{"compound": "trigonal Ta₁₂Ge₂C₁₁", "space_group": "P3̄m1", "method": "r2SCAN meta-GGA", "magnetic moment [μB/atom]": 0.0}
{"compound": "BiCu2SbSe2S2", "space_group": "Pmn21", "system": "(001) surface", "method": "r²SCAN+D4", "surface energy [J/m2]": 0.4}
{"compound": "rhombohedral Sc₄Ge₂AsSe", "space_group": "R3̄m", "method": "r2SCAN meta-GGA", "formation energy [eV/atom]": -1.3}
{"compound": "cubic W₃GaScO₁₂", "space_group": "P2₁3", "method": "DFT (PBEsol)", "volume [Å³/atom]": 18}
{"compound": "tetragonal Cu₂SiO₃", "space_group": "P4̄2m", "system": "(110) surface", "method": "r2SCAN meta-GGA", "ionization potential [eV]": 5.3}
{"compound": "Sc2Hf3Si3", "space_group": "P63/mcm", "system": "(11-22) surface", "method": "r2SCAN meta-GGA", "surface energy [J/m2]": 1.8}
{"compound": "tetragonal Ir₃ThNaSi₃", "space_group": "P4/nmm", "method": "r²SCAN+rVV10", "bulk modulus [GPa]": 112}
{"compound": "cinnabar HgTe", "method": "r²SCAN+rVV10", "computed band gap [eV]": 0.7, "experimental value": "HgTe (zincblende, F-43m): band gap 0.0 eV (298 K, zero-gap, direct)"}
{"compound": "tetragonal Nb₃CN₄", "space_group": "P4₂/n", "method": "r2SCAN meta-GGA", "volume [Å³/atom]": 13}
{"compound": "monoclinic Pd₂RuCo₃", "space_group": "P2₁/m", "system": "(100) surface", "method": "r2SCAN meta-GGA", "remark": "on the Pd side of (100), next to Co", "energy of H2O's fragments side by side in r2SCAN [eV]": -1.31}
{"compound": "orthorhombic V₄AlMg₂LiO₈", "space_group": "C222", "method": "r²SCAN+U", "bulk modulus [GPa]": 174}
{"compound": "CdNiIn6V8O32", "space_group": "P2/m", "method": "r²SCAN+U", "shear modulus [GPa]": 46, "Young's modulus [GPa]": 117}